DFT results

According to binary-encounter-Bethe (BEB) theory on Hartree-Fock orbitals with an ωB97M-V threshold, gaseous AlCl(OH2) (name: aquachloroaluminium) (remark: not checked against measurements) has a Maxwellian electron-impact ionization rate coefficient at Te = 2 eV of 6.3e-16 m³/s, a Maxwellian electron-impact ionization rate coefficient at Te = 3 eV of 3.8e-15 m³/s, a Maxwellian electron-impact ionization rate coefficient at Te = 5 eV of 1.9e-14 m³/s and a Maxwellian electron-impact ionization rate coefficient at Te = 10 eV of 7.9e-14 m³/s.